When an In atom (bonded to 6 O; 3.63 Å from the defect) at interstitial H (charge -1; as a hydroxyl; nearest metals Ga at 2.7 Å, In at 2.7 Å, In at 2.8 Å, In at 2.9 Å and In at 3.1 Å) in amorphous In-Ga-Zn oxide (In:Ga:Zn = 2:2:1) is calculated with HSE06 on r²SCAN geometries (remark: such values missed their lab check, which had only other elements; a learned potential made the glass; metals trap two of the electrons, and in HSE06 such forms are almost never as stable as charge +1), the QCC C_Q for In-115 is -169 MHz.